Computed values

r²SCAN+rVV10 gives matlockite-type lead fluoroiodide a net magnetic moment of 0.00 μB per atom.
r²SCAN+U predicts that LaFeTeO6 (space group P-31c) has a theoretical least direct gap of 2.79 eV.
DFT-r2SCAN gives LiTaS₂ (space group P2₁/m) a volume of 16.1 Å³ per atom.
DFT-r2SCAN gives Na2RhO3 (space group C2/m) (remark: the magnetic order is undecided) a net magnetic moment of 0.17 μB per atom.